DFT results

The H_i-O_i associate in hexagonal La2O3 (charge 0, spin 1/2, about Cs symmetry, nucleus: La with 7 O at 2.29 to 2.96 Å and 1 H at 2.81 Å, 4.1 Å from the atom with the most spin) was studied in DD-PBE0 on HSE06 geometries (remark: this charge is never the stable one; the isotropic part lacks core polarization), where its A_iso(¹³⁹La) equals 66.4 MHz and its anisotropic HF constant b of ¹³⁹La (defined by A∥ = a + 2b) equals 23.8 MHz.